rock salt tin monophosphide in Fm-3m by PET-OMat-S (machine-learned potential) -> K0 66 GPa
GaAlNP in P3m1 by PET-OMAD-S (machine-learned potential) -> K0 112 GPa